Calculated properties

compound  system  theory  remark  result
Co at the Σ9 (111)/(-1-15)[1-10] asymmetric tilt grain boundary in fcc Cu  substituting for Cu 1.2 Å from the boundary plane, one solute atom per 1.00 nm²  r2SCAN  this method missed its lab check  segregation energy from a substitutional site in bulk Cu (negative if bound) 0.02 eV
Zn at the Cu(111)/TaN(0001) coincidence interface with Ta-terminated WC-type TaN  area per solute 0.66 nm², supercell with 4:3 surface cells, rotation angle 30°, in-plane strains in TaN of -0.6% and -0.6%  PBEsol  not checked against measurements; an idealized interface, with no sites tried inside the TaN  segregation energy from a substitutional site in bulk Cu (negative if bound) (most stable site) -0.03 eV
Cl at the coincidence-site-lattice (CSL) interface of Cu(111) and trigonal Ta2N(0001) with Ta termination  solute occupying an Cu site 3.2 Å from the interface plane, one per 0.72 nm², surface cells matched 13:9, rotated by 13.9°, Ta2N strained -1.2% and -1.2%  r2SCAN  not checked against measurements; an idealized interface, with no sites tried inside the Ta2N  segregation energy from a substitutional site in bulk Cu (negative if bound) -0.30 eV
Si at the Cu/TiN coincidence phase boundary with (111) planes facing each other and N-terminated TiN  area per solute 0.66 nm², supercell with 4:3 surface cells, rotation angle 30°, in-plane strains in TiN of -2.4% and -2.4%  PBEsol  not checked against measurements; an idealized interface, with no sites tried inside the TiN  segregation energy from a substitutional site in bulk Cu (negative if bound) (most stable site) -0.36 eV
interfacial Al in the Cu(111)/Si3N4(0001) coincidence interface (beta polymorph of Si3N4)  on the highest-compression Cu site, 1 solute per 0.50 nm², 9:1 surface-cell ratio, 0° in-plane rotation, Si3N4 under -0.3% and -0.3% strain  r2SCAN  not checked against measurements; an idealized interface, with no sites tried inside the Si3N4  segregation energy from a substitutional site in bulk Cu (negative if bound) 0.05 eV
Au dopant at the coincident-lattice interphase boundary between Cu(111) and body-centred cubic Ta(110)  substituting on the most open Cu site, one solute atom per 0.78 nm², matched at 14:10 surface cells, rotated by 10.2°, Ta strained by 3.1% and -2.7%  r2SCAN  not checked against measurements; an idealized interface, with no sites tried inside the Ta  segregation energy from a substitutional site in bulk Cu (negative if bound) -0.38 eV